Simulation summary

According to LAK on r2SCAN geometries, an O atom (bonded to 2 In and 2 Zn; 2.72 Å from the defect) at interstitial H (charge -1; as H on metal; nearest metals In at 1.9 Å, Zn at 2.0 Å, In at 2.2 Å, In at 3.2 Å and In at 3.2 Å) in amorphous indium-zinc oxide (1:2 In:Zn) (remark: such values missed their lab check; a learned potential made the glass; usually not the lowest form at this charge) has a quadrupole coupling C_Q of ¹⁷O of 2.62 MHz.